Simulation summary

a (210)-oriented cubic MnRh2Si surface in Fm-3m, #225 was studied in DFT (r2SCAN), where its work function φ equals 4.18 eV.